HSE06 hybrid DFT run on Pb5Se4Te (I4/mmm), (001) surface, 15.4 Å film finished: surface energy σ = 0.2 J m⁻²